NdNiGe3 (#65) by phonons alone in r2SCAN, at 300 K → mean free path of electrons at 300 K in r2SCAN 7.8 nm